TASK gives Fe substituting for Ga near the a-SiO2/a-InGaZnO4 interface (depth in a-InGaZnO4 = 2.6 Å, relative to interface 1) (remark: one site in one model; one charge is only metastable; the glass itself may hold the carrier) a transition level above valence band of amorphous InGaZnO4 (+2/+1) of -0.40 eV and a transition level above valence band of amorphous InGaZnO4 (+1/0) of -0.02 eV.

HISS gives a near-interface Ga vacancy in an a-Al2O3/a-InGaZnO4 stack (depth in a-InGaZnO4 = 2.2 Å, relative to interface 1) (remark: one site in one model; a metastable level in HSE06; includes a wider rearrangement of the stack; the same calculation in HSE06 missed its lab check) a transition level above valence band of amorphous InGaZnO4 (+3/+2) of 1.59 eV and a transition level above valence band of amorphous InGaZnO4 (+2/+1) of 1.44 eV.